{"formula": "amorphous gallium-zinc oxide (5:1 Ga:Zn)", "case": "O atom (bonded to 3 Ga and 1 Zn at 1.88 to 2.16 Å), defect-free, quenched sample 4", "xc": "r²SCAN", "remark": "such values missed their lab check; a learned potential made the glass", "¹⁷O quadrupole coupling C_Q (eQV_zz/h) [MHz]": 2.36, "quadrupole asymmetry parameter η": 0.78}
{"formula": "low-density a-InGaZnO4 (ρ = 5.24 g/cm³)", "case": "O atom (bonded to 2 Ga and 2 Zn; 2.49 Å from the defect) at an O vacancy (charge 0; the missing O was bonded to 2 Ga and 1 Zn; nearest metals Ga at 1.3 Å, Ga at 1.5 Å, Zn at 3.1 Å, Ga at 3.9 Å and In at 3.9 Å)", "xc": "r²SCAN", "remark": "such values missed their lab check; a learned potential made the glass", "¹⁷O quadrupole coupling C_Q (eQV_zz/h) [MHz]": -2.93, "quadrupole asymmetry parameter η": 0.70}
{"formula": "non-crystalline In–Ga–Zn oxide with [In]:[Ga]:[Zn] = 4:1:1", "case": "O atom (bonded to 2 In and 1 Ga; 3.11 Å from the defect) at interstitial H (charge -1; as a hydroxyl; nearest metals Zn at 2.4 Å, In at 2.7 Å, In at 3.1 Å, Ga at 3.1 Å and Ga at 3.2 Å)", "xc": "HSE06 on r2SCAN geometries", "remark": "such values missed their lab check; a learned potential made the glass; it may ionize in a larger cell; metals trap two of the electrons, and in HSE06 such forms are almost never as stable as charge +1; includes a lasting rearrangement of the glass", "¹⁷O quadrupole coupling C_Q (eQV_zz/h) [MHz]": 5.32}
{"formula": "amorphous indium-zinc oxide (1:2 In:Zn)", "case": "O atom (of a hydroxyl; neighbours Zn at 1.99 Å (which has 4 O), In at 2.23 Å (6 O), In at 2.35 Å (5 O); H at 0.980 Å; 0.98 Å from the defect) at interstitial H (charge -1; as a hydroxyl; nearest metals Zn at 2.2 Å, Zn at 2.2 Å, Zn at 2.6 Å, In at 2.7 Å and In at 2.9 Å)", "xc": "r²SCAN", "remark": "such values missed their lab check; a learned potential made the glass; it may ionize in a larger cell; metals trap two of the electrons, and in HSE06 such forms are almost never as stable as charge +1", "¹⁷O quadrupole coupling C_Q (eQV_zz/h) [MHz]": -5.57, "quadrupole asymmetry parameter η": 0.24}
{"formula": "amorphous gallium-zinc oxide (2:1 Ga:Zn)", "case": "O atom (bonded to 3 Ga; 3.56 Å from the defect) at an O vacancy (charge 0; the missing O was bonded to 3 Ga; nearest metals Ga at 1.4 Å, Ga at 1.6 Å, Ga at 2.0 Å, Zn at 3.4 Å and Ga at 3.5 Å)", "xc": "HSE06 on r2SCAN geometries", "remark": "such values missed their lab check; a learned potential made the glass", "¹⁷O quadrupole coupling C_Q (eQV_zz/h) [MHz]": 3.94}
{"formula": "amorphous indium-gallium oxide (3:1 In:Ga)", "case": "O atom (of a hydroxyl; neighbours Ga at 1.95 Å (which has 3 O), In at 2.16 Å (5 O); H at 1.015 Å; 1.02 Å from the defect) at interstitial H (charge -1; as a hydroxyl; nearest metals Ga at 2.3 Å, In at 2.4 Å, Ga at 2.6 Å, In at 2.6 Å and In at 3.4 Å)", "xc": "LAK on r2SCAN geometries", "remark": "such values missed their lab check; a learned potential made the glass; it may ionize in a larger cell; metals trap two of the electrons, and in HSE06 such forms are almost never as stable as charge +1", "¹⁷O quadrupole coupling C_Q (eQV_zz/h) [MHz]": 4.79, "quadrupole asymmetry parameter η": 0.59}
{"formula": "non-crystalline In–Ga–Zn oxide with [In]:[Ga]:[Zn] = 2:3:1", "case": "O atom (bonded to 3 Ga; 3.09 Å from the defect) at an O vacancy with one H 2.1 Å away (charge -1; as H on metal; the missing O was bonded to 1 In and 2 Ga; the metals nearest to the vacant site are Ga at 1.6 Å, Ga at 1.6 Å, In at 2.3 Å, Ga at 3.5 Å and Ga at 3.8 Å)", "xc": "r²SCAN", "remark": "such values missed their lab check; a learned potential made the glass; metals trap two of the electrons, and in HSE06 such forms are almost never as stable as charge +1", "¹⁷O quadrupole coupling C_Q (eQV_zz/h) [MHz]": 5.60, "quadrupole asymmetry parameter η": 0.13}
{"formula": "amorphous indium-zinc oxide (2:1 In:Zn)", "case": "O atom (bonded to 4 In at 2.08 to 2.32 Å), defect-free, quenched sample 4", "xc": "r²SCAN", "remark": "such values missed their lab check; a learned potential made the glass", "¹⁷O quadrupole coupling C_Q (eQV_zz/h) [MHz]": 3.49, "quadrupole asymmetry parameter η": 0.47}